Computed values

orthorhombic SiAs$_2$
functional: HSE06
calculated min. direct gap: 1.63 eV
calculated E$_g$^SOC: 1.50 eV

triclinic C$_6$H$_{11}$Cl$_5$OZr (space group P$\bar{1}$, no. 2)
functional: HSE06
calculated min. direct gap: 4.80 eV
calculated E$_g$^SOC: 4.74 eV

triclinic C$_{12}$H$_{14}$MoO$_3$Si (space group P$\bar{1}$, no. 2)
functional: HSE06
calculated min. direct gap: 3.76 eV
calculated E$_g$^SOC: 3.71 eV

monoclinic TbHoO$_2$(OH)$_2$ (space group Pm, no. 6)
functional: HSE06
remark: 4f levels left out
calculated min. direct gap: 5.71 eV

orthorhombic Tl$_2$HgCl$_2$ (space group Cmcm, no. 63)
functional: HSE06
calculated min. direct gap: 1.62 eV
calculated E$_g$^SOC: 1.18 eV
calculated lowest direct energy gap with spin–orbit effects: 1.35 eV

monoclinic Tl$_2$C$_2$O$_4$ (space group P2$_1$/c, no. 14)
functional: HSE06
calculated min. direct gap: 4.19 eV
calculated E$_g$^SOC: 3.98 eV
calculated lowest direct energy gap with spin–orbit effects: 4.08 eV

cubic Ba$_2$FeTiO$_6$ (space group Fm$\bar{3}$m, no. 225)
functional: HSE06
calculated min. direct gap: 1.81 eV

monoclinic Li$_2$NiMn$_2$TiO$_8$ (space group C2/m, no. 12)
functional: HSE06
calculated min. direct gap: 2.61 eV

hexagonal Ra$_2$(NO$_3$)(OH)$_3$ (space group P$\bar{6}$2m, no. 189)
functional: HSE06
calculated min. direct gap: 4.32 eV
calculated E$_g$^SOC: 4.15 eV
calculated lowest direct energy gap with spin–orbit effects: 4.15 eV

monoclinic Tl$_3$Er$_2$YS$_6$ (space group C2/m, no. 12)
functional: HSE06
remark: 4f levels left out
calculated min. direct gap: 2.56 eV
calculated E$_g$^SOC: 1.84 eV
calculated lowest direct energy gap with spin–orbit effects: 2.34 eV

monoclinic La$_2$SnI$_8$ (space group C2/m, no. 12)
functional: HSE06
calculated min. direct gap: 2.57 eV
calculated E$_g$^SOC: 2.30 eV
calculated lowest direct energy gap with spin–orbit effects: 2.46 eV

monoclinic NaSr$_2$OsO$_6$ (space group P2$_1$/c, no. 14)
functional: HSE06
calculated min. direct gap: 1.20 eV

orthorhombic SrPrCuSe$_3$ (space group Pnma, no. 62)
functional: HSE06
remark: 4f levels left out
calculated min. direct gap: 1.79 eV

monoclinic RaLuAgS$_3$ (space group C2/m, no. 12)
functional: HSE06
calculated min. direct gap: 2.06 eV
calculated E$_g$^SOC: 2.00 eV
calculated lowest direct energy gap with spin–orbit effects: 2.05 eV

triclinic ZnSb$_2$H$_4$F$_{16}$ (space group P$\bar{1}$, no. 2)
functional: r²SCAN+rVV10
calculated min. direct gap: 5.49 eV
calculated E$_g$^SOC: 5.46 eV

triclinic C$_{14}$H$_{14}$N$_2$S$_3$ (space group P$\bar{1}$, no. 2)
functional: HSE06
calculated min. direct gap: 2.92 eV
calculated E$_g$^SOC: 2.85 eV